- hexagonal lanthanum sesquioxide [P-3m1], complex of a vacancy on the oxygen sublattice and silicon substituting for lanthanum (V_O–Si_La), q = 0, S = 1/2, 4-fold coordinated O site with a mean La–O distance of 2.39 Å, approximate Cs symmetry: HSE06 (remark: this charge is never the stable one) sum of La atomic spin populations 0.62 electrons, sum of O atomic spin populations 0.36 electrons, sum of Si atomic spin populations 0.02 electrons
- In2O3 (Ia-3) with I on 2.08% of the O sites (9.5×10²⁰ cm⁻³), periodic array of neutral dopants, at the undoped r2SCAN lattice, no spin-orbit coupling: r2SCAN (remark: not checked against measurements) relative band velocity at EF (doped/undoped, with the dopant-array band-folding correction) 0.99, spectral weight of the unfolded band at the Fermi surface 94 %, fraction of the band's weight on iodine at the Fermi surface 1.5 %, projection of the pristine host band onto the atom the dopant replaces, at the Fermi surface 0.9 %
- CuAl2 (copper dialuminide) [I4/mcm], free-standing (100) slab, 1.1 nm thick,, atomic layers: 11, termination: Al on both faces, as-cut spacing to next Al layer: 1.09 Å, adsorbate: ordered O on top face, coverage: 3.5 atoms/nm², temperature: 300 K, transport direction: [001]: PBEsol on rescaled r2SCAN geometries (remark: not checked against measurements; partly reconstructed from the ideal cut) conductance per unit width in the ballistic limit (Fermi energy shifted by -0.2 eV) 7.61 G₀/nm, conductance per unit width in the ballistic limit (Fermi energy shifted by -0.1 eV) 7.56 G₀/nm, conductance per unit width in the ballistic limit (Fermi energy shifted by +0.1 eV) 7.10 G₀/nm, conductance per unit width in the ballistic limit (Fermi energy shifted by +0.2 eV) 7.55 G₀/nm
- hydroxylated monoclinic ZrO2(-111), with 4.5 bridging OH per nm², Zr atom (in C7H12NZr; bonded to H, N and 5 C, and to 2 O of the surface) of the adsorbed product of the step O-Zr(C5H5)(NMe2)2* → O-ZrH(C5H5)(NMe2)* + MeN=CH2 (earlier: ZrCp(NMe2)3 binds at O-H and loses NMe2 as HNMe2), coverage 0.75 per nm²: HSE06 ΔSCF on r2SCAN+rVV10 geometries (remark: its lab check passed, but had no case like this; the product may have lower forms; less sure for a transition metal in a compound) Zr 3d5/2 binding energy shift relative to the substrate peak -0.77 eV
- H2O2-mediated Si–O bond scission in the SiO2 model cluster SiF3-OSiH3 in water without cleavage of the etchant's O–O bond, associative alternative to the lowest reaction path identified, at 1 M etchant with 3 more explicit waters: PBE0-D3(BJ)/SMD//B3LYP-D4 (remark: this method missed its lab check) effective activation Gibbs energy at 25 °C (maximum rise above the lowest preceding minimum, reactants included) 66.7 kJ mol⁻¹
- SiF3N(CH3)2* dissociation to N(CH3)2* and SiF3* on the Si termination of ZrSi2(021) (c < a < b setting): harmonic transition-state theory on r2SCAN+rVV10//rev-vdW-DF2 (remark: the same calculation in rev-vdW-DF2 missed its lab check on barriers; DFT didn't follow the whole path) log10 of the forward rate constant in s⁻¹ at 200 °C 6.5, log10 of the forward rate constant in s⁻¹ at 300 °C 7.3, log10 of the forward rate constant in s⁻¹ at 400 °C 7.8, log₁₀(k_−1/s⁻¹), reverse step, per site with θ = 1 for each reacting adsorbate, T = 300 °C -2.8, log10 of the reactive sticking coefficient at 300 °C -5.1
- cubic diamond (carbon), complex of hydrogen at an interstitial site and a vacancy (H_i–V_C), total magnetic moment 0 μB for q = +1 and 1 μB for q = 0: DD-r2SCAN (remark: may be a broken-symmetry spin state) trap level Et − Ev (+1/0) 0.47 eV, trap depth Ec − Et (+1/0) 5.12 eV
- clean surface of Al2O3 in the amorphous phase, C atom (in C2H5Zn; bonded to 2 H, C and Zn) of reacted ZnEt2 (split into C2H5Zn (on O) and C2H5 (on Al)), areal coverage of 0.90 per square nanometer: r2SCAN+rVV10 (remark: one small patch, and a learned potential made the glass; other products may be lower) internuclear distance of the carbon-hydrogen bond 1.09 Å, r(C-C) 1.54 Å, internuclear distance of the carbon-zinc bond 1.93 Å, vertical position with respect to the top non-H surface atom prior to adsorption 2.7 Å
- OsSi (osmium monosilicide) [Pm-3m], free-standing (111) slab, 1.78 nm thick,, 21-layer slab, Si-terminated on both sides: PBEsol on rescaled r2SCAN geometries (remark: this method missed its lab check on elements' work functions) work function 5.05 eV
- TaC/Ga0.67Sc0.33N/TaC stack in short circuit ((0001)-oriented wurtzite film, C-terminated (111) electrodes), single-domain film of 8 cation layers, zigzag-chain ordering of the minority cation, abrupt interfaces, rocksalt TaC coherently strained to the film: r2SCAN+rVV10 (remark: not checked against measurements) zero-field OOP polarization of the mid-film geometry (layered-hexagonal ref.) 116.3 μC cm⁻², electric displacement field (D) at the film midplane 117.3 μC cm⁻², out-of-plane lattice strain in the center of the film relative to bulk under the same in-plane strain 0.1 %, mean cation–anion relative polar displacement along the plane normal in the bulk 0.58 Å
- reaction Ir(cod)(Cp)* + O* → Ir(cyclo[CCH2CH2CHCHCH2CH2CH])(Cp)* + OH* on Ir(111) precovered with 7.4 O per nm², 1.61 nm² cell, cod: 1,5-cyclooctadiene: optB88-vdW//rev-vdW-DF2 (remark: the same calculation in rev-vdW-DF2 missed its lab check on clean surfaces' barriers; the barrier may be too high, as the path starts above the reactants' lowest state; the clean surface's cell may differ in width) transition-state destabilisation relative to the clean surface, both energies referenced to the gas (positive = less stable) 1.06 eV
- individual Zr atom on the (100) surface of Ta: PBEsol (remark: the same calculation in r2SCAN+rVV10 missed its lab check on metal adatoms; functionals disagree on its spin) ΔE_ads from the free atom (negative = exothermic) -6.323 eV